gas-phase DI channel e⁻ + TaCl₅(NH₃) → 2e⁻ + TaCl₄(NH₃)⁺ + Cl / PBE0-D3(BJ)//ωB97X-D3(BJ) (remark: not checked against measurements) / thermodynamic threshold (T = 0 K) 10.41 eV
gas-phase ion-pair formation e⁻ + SiH3(OiPr) → SiH3⁻ + OiPr⁺ (rearranged) + e⁻ / CCSD(T)//ωB97X-D3(BJ) (remark: not checked against measurements) / thermodynamic threshold (T = 0 K) 9.09 eV
gas-phase DI channel e⁻ + SiH₃Cl → 2e⁻ + SiH₂Cl⁺ + H / r2SCAN-D4//ωB97X-D3(BJ) (remark: not checked against measurements) / thermodynamic threshold (T = 0 K) 11.73 eV
gas-phase dissociative electron attachment e⁻ + YCl2(OMe) → YCl2 + OCH3⁻ / CCSD(T)//ωB97X-D3(BJ) (remark: not checked against measurements) / thermodynamic threshold (T = 0 K) 3.62 eV
gas-phase dissociative ionization e⁻ + Y(MeCp)3 → Y(MeCp)2 + MeCp⁺ + 2 e⁻ / r2SCAN-D4//ωB97X-D3(BJ) (remark: not checked against measurements; a ground state's spin is unsure) / thermodynamic threshold (T = 0 K) 11.62 eV
gas-phase dissociative electron attachment e⁻ + SiMe(OMe) → Si(OMe) + CH3⁻ / ωB97M-V//ωB97X-D3(BJ) (remark: not checked against measurements) / thermodynamic threshold (T = 0 K) 3.18 eV
gas-phase dissociative ionization e⁻ + SiMe2(iBu) → SiMe2⁺ + iBu + 2 e⁻ / PBE0-D3(BJ)//ωB97X-D3(BJ) (remark: not checked against measurements) / thermodynamic threshold (T = 0 K) 10.26 eV
gas-phase dissociative electron attachment e⁻ + Cu(acac)(SMe2) → Cu(SMe2)⁻ (as loosely held pieces) + acac, acac: acetylacetonato / PBE0-D3(BJ)//ωB97X-D3(BJ) (remark: not checked against measurements; a ground state's spin is unsure) / thermodynamic threshold (T = 0 K) 3.23 eV